Calculated properties

| Compound | Symmetry | System | Functional | Wavenumber below which vibrational modes carry 50% of the heat current [cm⁻¹] | Wavenumber below which vibrational modes carry 90% of the heat current [cm⁻¹] |
|---|---|---|---|---|---|
| Pt4Ti2HfSb4 | No. 121 | calculated at 300 K | r²SCAN | 41 | 83 |